| formula | case | theory | remark | metastable (6+/5+) thermodynamic transition level above the valence band edge [eV] | metastable (6+/5+) thermodynamic transition level below the conduction band edge [eV] |
|---|---|---|---|---|---|
| monoclinic hafnium oxide | complex formed by substitutional S on the O site and a native O interstitial (S_O–O_i) | HSE06 | S_O–O_i(+6) has rearranged away from the named sites; S_O–O_i(+6) may not be converged | 1.70 | 3.99 |